First-principles data

RbTiF5 (Imma) was studied in DFT-r2SCAN, where its calculated band gap equals 4.62 eV.
La3Sn2O (Pnma) was studied in DFT-r2SCAN, where its calculated band gap equals 0.00 eV.